Calculated properties

According to r²SCAN+rVV10, NiCr3 [Pm-3n] has an enthalpy of formation of 0.29 eV per atom.

At the PBEsol level, CaLaGa4 [F-43m] shows an enthalpy of formation of -0.54 eV per atom.